Simulation summary

[harmonic transition-state theory on rev-vdW-DF2] the reaction MoO2(acac)2* → MoO2(CH3C(O)CC(CH3)O)(acac)* + H* on Mo(110), acac: acetylacetonate (remark: this method missed its lab check on barriers): log₁₀ of the forward rate constant k_f (s⁻¹) at 200 °C = 7.8, log₁₀ of the forward rate constant k_f (s⁻¹) at 300 °C = 8.7, log₁₀ of the forward rate constant k_f (s⁻¹) at 400 °C = 9.3, log10 of the reactive sticking coefficient at 300 °C = 0.0
[harmonic transition-state theory on r2SCAN+rVV10//rev-vdW-DF2] Ru(CO)2* → Ru(CO)* + CO* on Ru(10-15) (remark: the same calculation in rev-vdW-DF2 missed its lab check on barriers): log₁₀ of the forward rate constant k_f (s⁻¹) at 200 °C = 12.1, log₁₀ of the forward rate constant k_f (s⁻¹) at 300 °C = 12.2, log₁₀ of the forward rate constant k_f (s⁻¹) at 400 °C = 12.2, log10(k_rev/s⁻¹) at 300 °C, per site at unit coverages = 10.3